Calculations on the reaction Ni(CH2CHCH)* → Ni* + CH2CHCH* on Ni-terminated δ-Ni2Si(100) (axes b < a < c) precovered with 8.6 SiCl per nm² (1.05 nm² cell) with rev-vdW-DF2 (remark: the layer has a lower arrangement that the search missed; the barrier may be far too high, as the path may not begin at the reactant's lowest pose; the saddle has no imaginary mode on a rigid slab; the layer rearranges into a higher form than its reference, and a lower one may exist) yield a breaking Ni-C bond distance at the TS of 2.63 angstrom, a total net Bader charge of the adsorbed species in the TS geometry of -0.76 e and an E_ZPE(TS) − E_ZPE(IS) of -0.04 eV.